Simulation summary

Calculations on the point defect N_O (site 1 of 3) in MnNa₅O₄ (#31) (12.5% N doping) with HSE03 yield a calculated gap between the highest occupied and lowest unoccupied levels of 1.625 eV, a net μ_spin per cell of 7 Bohr magnetons and a largest on-site spin moment of 3.628 Bohr magnetons.
Calculations on Al₄TaTi(100) (#10) (6.0 Å thick) with DFT-LDA yield a surface energy σ of 2.00 J/m².
With r2SCAN meta-GGA, we obtain for Co₄MoNb (#216) a density of states within about 0.4 eV of the Fermi energy of 1.611 states/eV per atom.
Calculations on W4Se7Te (Pm) with GFN1-xTB (tight binding) yield a G_H of 47.86 GPa, a Young's modulus E in the Hill approximation of 114.0 GPa and a Hill-averaged Poisson ratio of 0.191.
Calculations on the point defect V_In⁰ (site 1 of 3) in GaIn₃O₆ (#146) (40-atom host supercell, chemical potentials taken from the elemental phases) with DFT (PBE) yield an E_form of 8.12 eV.
With rev-vdW-DF2, we obtain for the point defect Cu_Pd (14-fold site) in Pd₂Si₄TiW (#123) (substituted fraction x = 1/8) (remark: doubtful: it includes the strain energy of another functional's geometry) a substitution energy of 0.87 eV.
In the lab, Cu (Fm-3m) shows a mean surface energy of 1.67 J/m² (solid-vapour, used for boundary data at 1065 C). Calculations on the (311) surface of copper (Cu) (#225) (9.7 Å thick) with DFT (PBEsol) yield a surface energy σ of 1.94 J/m².
With PET-OMat-S (machine-learned potential), we obtain for Br₆CdCs₂Mg (#164) an atomic volume of 36.4 Å³/atom.
Calculations on MoNbS₈W₂ (#156) with DFT (PBE) (remark: doubtful) yield a density of states within about 0.4 eV of the Fermi energy of 0.184 states/eV per atom.
Calculations on the (100) surface of MnFeNi2 (I-4m2) (7.0 Å film) with DFT (PBEsol) (remark: not the ground state) yield a spin polarisation near the Fermi level of -43.74 % and a largest on-site spin moment of 3.661 Bohr magnetons.
With DFT (PBE), we obtain for a neutral Li-on-Ta antisite in ferroelectric LiTaO3 (R3c) (40-atom cell, from the pure elements) (remark: doubtful: it includes the strain energy of another functional's geometry) an E_form of 13.77 eV.
Calculations on Ga2TeSe (R3m) with PBE+D3(BJ) (remark: doubtful: the gap is so narrow that the bands may be inverted) yield a directional harmonic mean hole mass ⟨1/m_h*⟩⁻¹ of 0.126 m₀.